First-principles data

r2SCAN+D4 predicts that the (0001) surface of P2Te3O14 (R-3m) has a VBM depth below vacuum of 9.87 eV.

DFT (r2SCAN) predicts that CuFePd6 (Fm-3m, #225) has a bulk elastic modulus of 182 GPa.

DFT (r2SCAN) predicts that Cd7Rh28SiV6Zn18 (Cm, #8) has a crystal density of 10.08 g/cm³, a decomposition energy ΔE_d (compound minus competing phases) of 24 meV/atom, a cohesion energy of 4.12 eV per atom and an electronic density of states at the Fermi level N(E_F) of 0.31 per eV per atom.

hybrid DFT (HSE06) gives CsNd2CuSe4 (Cmcm) a crystal density of 5.66 g/cm³ and a decomposition energy ΔE_d (compound minus competing phases) of -18 meV/atom.

DFT (r2SCAN) gives N4SrTh3 (R-3m, #166) a bulk elastic modulus of 149 GPa.

DFT (r2SCAN) predicts that ClMg2P (I-42d, #122) has a crystal density of 1.92 g/cm³, a decomposition energy ΔE_d (compound minus competing phases) of 196 meV/atom and a cohesion energy of 3.16 eV per atom.

hybrid DFT (HSE06) predicts that Zn4PS2Br (Pmn21) has a theoretical band gap in the presence of spin-orbit coupling of 2.74 eV and a decomposition energy ΔE_d (compound minus competing phases) of 16 meV/atom.

r2SCAN+rVV10 gives CdF5Pm (P-1, #2) a bulk elastic modulus of 120 GPa.